Hf2Nb2C3 (#12) by DFT-PBEsol => mean atomic volume 13 Å³ per atom
Zn16W7MoO32 (#5), (110) face by r2SCAN+U => surface formation energy 0.4 J/m²
Ca2Pd2Sb (#43), (331) face by DFT (r2SCAN) => surface formation energy 0.8 J/m²
gadolinium aluminate perovskite (#62) by r2SCAN (on a learned potential's structures, which DFT didn't relax again where its forces were small, with any size correction from that potential's own relaxations) => copper interstitial migration energy along the most favorable pathway 0.637 eV